Computed values

| Crystal | Case | Method | Remark | Result |
|---|---|---|---|---|
| Pm-3m NdHg(100) on Cmcm CsCuO(110) | - | r2SCAN+rVV10 with HSE06 band edges | this method failed a lab check: a barrier's change between two metals on one substrate; 4f levels left out | Schottky barrier Φ<sub>n</sub> 0.29 eV; Schottky barrier Φ<sub>p</sub> 1.90 eV |
| CoSn<sub>2</sub> on AlGaN<sub>2</sub>(10-10) | - | r2SCAN with HSE06 band edges | this method failed its lab check | Schottky barrier Φ<sub>n</sub> 1.98 eV; Schottky barrier Φ<sub>p</sub> 2.20 eV |
| Fe<sub>3</sub>O<sub>4</sub>(111)/Cu<sub>2</sub>MgSiS<sub>4</sub>(110) | - | r2SCAN+rVV10 with HSE06 band edges | this method failed a lab check: a barrier's change between two metals on one substrate | Schottky barrier Φ<sub>n</sub> 2.33 eV; Schottky barrier Φ<sub>p</sub> 0.78 eV |
| Co<sub>2</sub>Si(001)/rhombohedral InSe(0001) | - | r2SCAN+rVV10 with HSE06 band edges | this method failed a lab check: a barrier's change between two metals on one substrate | Schottky barrier Φ<sub>n</sub> 0.58 eV; Schottky barrier Φ<sub>p</sub> 0.55 eV |
| MoAl<sub>5</sub> on AlN(0001) | - | r2SCAN with HSE06 band edges | this method failed its lab check | Schottky barrier Φ<sub>n</sub> 2.40 eV; Schottky barrier Φ<sub>p</sub> 3.21 eV |
| Zr<sub>3</sub>Au on Ge(100) | - | r2SCAN with HSE06 band edges | this method failed its lab check | Schottky barrier Φ<sub>n</sub> 0.31 eV; Schottky barrier Φ<sub>p</sub> 0.34 eV |
| Fm-3m TiN(100) on R3m InSe(0001) | - | r2SCAN+rVV10 with HSE06 band edges | this method failed a lab check: a barrier's change between two metals on one substrate | Schottky barrier Φ<sub>n</sub> -0.48 eV; Schottky barrier Φ<sub>p</sub> 1.60 eV |
| AgZn on 3C-SiC(100) | - | r2SCAN with HSE06 band edges | this method failed its lab check | Schottky barrier Φ<sub>n</sub> 0.33 eV; Schottky barrier Φ<sub>p</sub> 1.89 eV |
| Ir on InAs(110) | - | r2SCAN with HSE06 band edges | this method failed a lab check: a barrier's change between two contacts on one III–V crystal; this method failed a lab check: a barrier's change between two nitrides or other such compounds on Si or Ge | Schottky barrier Φ<sub>n</sub> -0.57 eV; Schottky barrier Φ<sub>p</sub> 0.82 eV |
| Zr<sub>3</sub>Si<sub>2</sub> on Si(100), with interfacial Ag | - | r2SCAN with HSE06 band edges | this method failed its lab check | Schottky barrier Φ<sub>n</sub> 0.17 eV; Schottky barrier Φ<sub>p</sub> 0.95 eV |
| LaCuO<sub>3</sub>(01-12)/SrWO<sub>4</sub>(001) | - | r2SCAN+rVV10 with HSE06 band edges | this method failed a lab check: a barrier's change between two metals on one substrate | Schottky barrier Φ<sub>n</sub> 2.08 eV; Schottky barrier Φ<sub>p</sub> 3.87 eV |
| C2/m TaSb2(10-1) on P63/mmc MoS2(0001) | - | r2SCAN+rVV10 with HSE06 band edges | this method failed a lab check: a barrier's change between two metals on one substrate | Schottky barrier Φ<sub>n</sub> 0.78 eV; Schottky barrier Φ<sub>p</sub> 0.67 eV |
| Bi(0001)/PtS<sub>2</sub> monolayer contact | - | r2SCAN+rVV10 with HSE06 band edges | this method failed a lab check: a barrier's change between two contacts, against spectra | Schottky barrier Φ<sub>n</sub> 0.492 eV; Schottky barrier Φ<sub>p</sub> 2.158 eV |
| La<sub>3</sub>Sn<sub>7</sub> on AlSb(001) | - | r2SCAN with HSE06 band edges | this method failed its lab check | Schottky barrier Φ<sub>n</sub> 0.45 eV; Schottky barrier Φ<sub>p</sub> 1.12 eV |
| CoSi<sub>2</sub>(110)/SnWO<sub>4</sub>(010) | - | r2SCAN+rVV10 with HSE06 band edges | this method failed a lab check: a barrier's change between two metals on one substrate | Schottky barrier Φ<sub>n</sub> 0.22 eV; Schottky barrier Φ<sub>p</sub> 1.56 eV |
| Ti<sub>5</sub>Si<sub>3</sub> on Si(110), with interfacial Te | - | r2SCAN with HSE06 band edges | this method failed its lab check | Schottky barrier Φ<sub>n</sub> 0.22 eV; Schottky barrier Φ<sub>p</sub> 0.90 eV |
| CuAl<sub>2</sub>(101)/AgTaF<sub>6</sub>(001) | - | r2SCAN+rVV10 with HSE06 band edges | this method failed a lab check: a barrier's change between two metals on one substrate | Schottky barrier Φ<sub>n</sub> 0.92 eV; Schottky barrier Φ<sub>p</sub> 4.28 eV |
| Pm-3m YPd3(100) on P42/mnm MgSb2O6(100) | - | r2SCAN+rVV10 with HSE06 band edges | this method failed a lab check: a barrier's change between two metals on one substrate | Schottky barrier Φ<sub>n</sub> 0.05 eV; Schottky barrier Φ<sub>p</sub> 3.22 eV |
| amorphous Si0.7Ti0.3O2 on InP | - | r2SCAN with hybrid band edges | a learned potential made the glass; this method failed its lab check | conduction band offset of the insulator with respect to the semiconductor 2.582 eV; valence band offset of the semiconductor with respect to the insulator 3.30 eV |
| P63/mmc Ti2AlC(0001) on C2/c SrAl4O7(100) | - | r2SCAN+rVV10 with HSE06 band edges | this method failed a lab check: a barrier's change between two metals on one substrate | Schottky barrier Φ<sub>n</sub> 0.44 eV; Schottky barrier Φ<sub>p</sub> 5.15 eV |
| Ca<sub>0.6</sub>Si<sub>0.4</sub>O<sub>1.4</sub>/GaN heterojunction | - | r2SCAN with hybrid band edges | a learned potential made the glass; this method failed a lab check: barrier for electrons | conduction band offset of the insulator with respect to the semiconductor 2.46 eV |
| Mo<sub>2</sub>S<sub>3</sub> on SiGe(100) | - | r2SCAN with HSE06 band edges | this method failed its lab check | Schottky barrier Φ<sub>n</sub> 0.53 eV; Schottky barrier Φ<sub>p</sub> 0.51 eV |
| Hf<sub>0.7</sub>Si<sub>0.3</sub>O<sub>2</sub>/InGaSb<sub>2</sub> heterojunction | - | r2SCAN with hybrid band edges | a learned potential made the glass; this method failed its lab check | conduction band offset of the insulator with respect to the semiconductor 3.314 eV; valence band offset of the semiconductor with respect to the insulator 3.467 eV |
| B in place of Si at the interface of TiN(111) on Si(111) | 1.95×10¹⁴ per cm² | r2SCAN | a lone dopant may differ; an idealized interface; this method failed its lab check | n-type SBH 0.34 eV; hole Schottky barrier height 0.44 eV |
| IrSi on Si(111), with interfacial Al | - | r2SCAN with HSE06 band edges | this method failed its lab check | Schottky barrier Φ<sub>n</sub> 0.69 eV; Schottky barrier Φ<sub>p</sub> 0.43 eV |
| ScRu on Ga<sub>2</sub>AsP(110) | - | r2SCAN with HSE06 band edges | this method failed its lab check | Schottky barrier Φ<sub>n</sub> 0.93 eV; Schottky barrier Φ<sub>p</sub> 0.88 eV |
| Pm-3m ThTe(110) on Pnma LaYO3(110) | - | r2SCAN+rVV10 with HSE06 band edges | this method failed a lab check: a barrier's change between two metals on one substrate | Schottky barrier Φ<sub>n</sub> 1.75 eV; Schottky barrier Φ<sub>p</sub> 4.60 eV |
| Zr<sub>6</sub>FeAl<sub>2</sub> on AlAs(001) | - | r2SCAN with HSE06 band edges | this method failed its lab check | Schottky barrier Φ<sub>n</sub> 0.31 eV; Schottky barrier Φ<sub>p</sub> 1.69 eV |
| Pm-3m TbMg(110) on Pm-3m LaAlO3(110) | - | r2SCAN+rVV10 with HSE06 band edges | this method failed a lab check: a barrier's change between two metals on one substrate; 4f levels left out | Schottky barrier Φ<sub>n</sub> 0.39 eV; Schottky barrier Φ<sub>p</sub> 4.48 eV |
| Sn(100) coating on Ca-terminated CaZrO<sub>3</sub>(010) | - | r2SCAN+rVV10 with HSE06 band edges | - | Schottky barrier Φ<sub>n</sub> 1.63 eV |
| Be<sub>0.8</sub>Si<sub>0.2</sub>O<sub>1.2</sub>/Si heterojunction | - | r2SCAN with hybrid band edges | a learned potential made the glass; this method failed its lab check | conduction band offset of the insulator with respect to the semiconductor 2.344 eV; valence band offset of the semiconductor with respect to the insulator 4.894 eV |
| Au(111) coating on Na<sub>2</sub>O(111) | - | r2SCAN+rVV10 with HSE06 band edges | - | Schottky barrier Φ<sub>n</sub> 2.58 eV |